wurtzite gallium nitride, vacancy–B defect pair (V_Ga–B_Ga) by DFT-HSE06 (remark: B_Ga–v_Ga(+2) can rearrange into a lower defect; the host may rearrange around B_Ga–v_Ga(+2); B_Ga–v_Ga can rearrange into a lower defect) => complex binding energy ((B_Ga-V_Ga)^{+2} formed from B_Ga^{+1} + V_Ga^{+1}, positive = bound) 0.71 eV
(0 0 1)-oriented ordered Mg1.5Zn0.5In surface [P4/mmm], terminated by Mg over In by DFT-r2SCAN => WF 3.89 eV
(0 0 1)-oriented BaFeSi4O10 surface [P21212], terminated by Ba over 2 O by r²SCAN+U => surface relaxation Δz of the outer Ba atoms (relative to the slab center, outward positive) -0.71 angstrom
(0 1 1)-oriented Ag3SeF2 surface [Immm], terminated by half a layer of Ag over F by DFT-r2SCAN => mean in-plane tensile surface stress 0.0 N/m